DFT results

Sr2ScO3I (P4/nmm) was studied in r2SCAN+rVV10, where its volume equals 19.4 Å³/atom.